Computed values

Ti8MnWCo2 [C2/m] by r2SCAN -> E_f -0.08 eV per atom
GaScY [P4/nmm, No. 129] by r2SCAN -> E_f -0.55 eV per atom
Mn6W2MoSi3 [C2/m, No. 12] by LDA (remark: doubtful: it includes the strain energy of another functional's geometry) -> E_f -0.31 eV per atom
VNb2C2 [P4/mbm, No. 127] by LDA -> E_f -0.41 eV per atom
CrNaF6 [Fm-3m, No. 225] by LDA (remark: doubtful: it includes the strain energy of another functional's geometry) -> E_f -2.58 eV per atom
In2Ni6C [Fm-3m, No. 225] by r2SCAN+rVV10 -> E_f -0.13 eV per atom
magnesium silicide [Pnma, No. 62] by PBEsol -> E_f -0.12 eV per atom [measured: Mg2Si (cubic, Fm-3m): formation enthalpy -63.59 kJ/mol]
Hf3Te2 [I4/mmm, No. 139], ultrathin sheet, 1L by HSE06+D3(BJ) (remark: doubtful: it includes the strain energy of another functional's geometry) -> E_f -0.57 eV per atom
Ca2Rh2Sb [C2/c] by PBEsol -> E_f -0.68 eV per atom
Zr2TiN3 [P-62c] by HSE06 (remark: doubtful: it includes the strain energy of another functional's geometry) -> E_f -1.47 eV per atom
GaNi2Hf2 [P4/mbm, No. 127] by HSE06 (remark: doubtful: it includes the strain energy of another functional's geometry) -> E_f -0.58 eV per atom
Tl2LaAcTe2Se2 [P2/m, No. 10] by HSE06 -> E_f -1.45 eV per atom
ZnSe [R3m] by PBEsol -> E_f -0.66 eV per atom [measured: ZnSe (F-43m): formation enthalpy -163 kJ/mol (298 K)]
PbSnPd2F12 [R-3m, No. 166] by BLYP (remark: doubtful: it includes the strain energy of another functional's geometry) -> E_f -1.73 eV per atom
ZnCd2NAs [P21/m, No. 11] by WC (remark: doubtful: it includes the strain energy of another functional's geometry) -> E_f 0.16 eV per atom
monoclinic Cu2GeS3 [Cc] by r2SCAN+D3(BJ)-ATM -> E_f -0.47 eV per atom [measured: formation enthalpy -0.3691 eV/atom (298 K, EMF)]